crystal & symmetry & case & method & remark & result \\
\hline
InGaZnO4 & P2/m & S on O's site, Ga and Zn ordered in rows, charge +3, spin 1/2, on the O site with 3 In and 1 Zn at a mean 2.12 Å, about C1 symmetry, nucleus: In with 6 O at 2.13 to 2.23 Å, 3.42 Å from the atom with the most spin & r²SCAN on HSE06 geometries & this charge is never the stable one & C_Q(¹¹⁵In) 157 MHz; Voronoi atomic spin population ρ -0.003 electrons \\
sphalerite-type AlN with Mg and Hf occupying 4.17% and 4.17% of the cation sublattice, respectively & - & unstressed, disorder represented by a single Al₄₄Mg₂Hf₂N₄₈ quasirandom cell & r²SCAN+rVV10 & - & volume/cation 21.33 Å^3 \\